First-principles data

Compound	Symmetry	System	Functional	Remark	Result
tetragonal rutile SnO2	-	under biaxial strain of -2.25% in the (100) plane, other dimensions fixed	LDA	-	m_h* (harmonic average over directions) 1.404 m0; energy relative to the unstrained structure 15.23 meV atom⁻¹; avg. in-plane stress (+ = tension) -8.834 GPa
C6H5IN2	P-1, triclinic	pressurized to 4 GPa	r2SCAN+D3(BJ)	doubtful	m_h* (harmonic average over directions) 3.598 m0
C16H28CuN2O2	C2/c	-	rVV10	doubtful: the cell isn't fully relaxed	m_h* (harmonic average over directions) 5.303 m0; highest spin moment of any atom 0.537 μ_B
InGa2BP4	P-4m2, tetragonal	-	PBEsol	-	m_h* (harmonic average over directions) 0.221 m0
ordered Pb2CdO2Br0.5Cl1.5	P1, triclinic	under biaxial strain of +1.5% in the (010) plane, other dimensions fixed	r2SCAN+rVV10	-	m_h* (harmonic average over directions) 1.475 m0; energy relative to the unstrained structure 3.308 meV atom⁻¹; avg. in-plane stress (+ = tension) 1.568 GPa
C4H16Cl6N2Pt	Immm	-2.4% uniaxial strain along [100]	WC	doubtful	m_h* (harmonic average over directions) 4.873 m0
Cd5MgS5Se	Cm, monoclinic	-	PBEsol	-	m_h* (harmonic average over directions) 0.385 m0
C4H12Br6O4Ta2	P-1, triclinic	(001) biaxial strain, ε = -4.5%	r2SCAN+D3(BJ)	-	m_h* (harmonic average over directions) 2.683 m0; energy relative to the unstrained structure 6.306 meV atom⁻¹; avg. in-plane stress (+ = tension) -1.791 GPa